1. GeSnSi2O8 (Pmmm): LAK (remark: doubtful: it includes the strain energy of another functional's geometry) ΔE_mix vs. Pmmm GeSi3O8 and Pmmm GeSn3O8 129.7 meV per atom
2. pyrite-type RuS2 (Pa-3), Se-for-S substitution (Se_S), 1 of 32 replaced: B3LYP calculated largest gap near EF 2.133 eV, calculated energy of the lowest unoccupied state relative to the highest occupied state 2.133 eV; vs measured: undoped RuS2 (Pa-3): band gap = 1.4 eV
3. (0001)-oriented beta-Ge3N4 surface, 6.2 Å thick film: PBE+D3(BJ) ionization potential 6.27 eV
4. (010)-oriented W2MoGe2Si4 surface (C2/m), 4.6 Å thick film: r²SCAN mean density of states in a window of roughly ±0.2 eV centred on EF 0.521 states/eV per atom
5. zinc-blende CdTe (F-43m): GGA-PBEsol frequency of the highest optical mode at Γ in the computed cell 148.7 cm⁻¹
6. (001)-oriented ordered Ge0.5Si0.5O2 surface (P2_1), 21.1 Å thick film: GGA-PBEsol mean nearest-neighbour (NN) spacing 1.666 Å, distance between the top and bottom atomic planes of the slab 20.64 Å, shortest interatomic distance d_min 1.630 Å
7. rhombohedral K2Sn2O3 (R-3m): GGA-PBEsol enthalpy of formation -1.50 eV/atom
8. ZrS, (110) film, about 8 Å thick, with Te for the outermost S: GGA-PBE work function Φ 3.87 eV
9. MnSb, (11-20) film, about 8 Å thick, with Ti for the outermost Mn: GGA-PBE calculated bandgap 0.00 eV
10. Al4HfZrC5 (R3m), N-for-C substitution (N_C) (site 4 of 5), 1 of 15 replaced: r²SCAN substitution energy -3.43 eV
11. ordered Mg0.5Cd0.5Ag (Fm-3m), neutral Cd antisite on the Ag site (Cd_Ag), periodic cell with 32 atoms: GGA-PBEsol mean density of states in a window of roughly ±0.4 eV centred on EF 0.264 states/eV per atom
12. (110)-oriented K2Se3 surface (Cmc2_1), 17.9 Å thick film: GGA-PBE E_vac − E_CBM 3.35 eV